Compound; Case; Functional; Remark; co-adsorption energy of the two reactant molecules (negative if bound) [eV]; Energy of the separated products relative to the separated reactants [eV]; Reaction energy E_rxn (separated reactants to separated products, best of the sites sampled) [eV]; Energy of the adsorbed products relative to the separated reactants [eV]; Energy change on desorption of both gaseous product molecules [eV]
SiO2 (amorphous, OH surface density 4.1/nm²); "etch step (*O)Si(OH)3 + H2O(g) + NH3(g) → *OH + NH3(g) + Si(OH)4(g) (H2O breaking the last Si-O back bond, with NH3 as the proton's relay; once the site has reacted with 2 H2O), reaction site: Si, initial bonds to O: 1.60, 1.61, 1.63 and 1.64 Å, bond broken: 1.63 Å, cell area: 1.45 nm²"; RPBE//r2SCAN+rVV10; "not checked against measurements; one patch of a glass that a learned potential made; one site of one small amorphous model; the reference surface relaxed to a lower form; the surface is metastable, as it has a lower form"; -0.76; -0.17; -0.32; -0.53; 0.36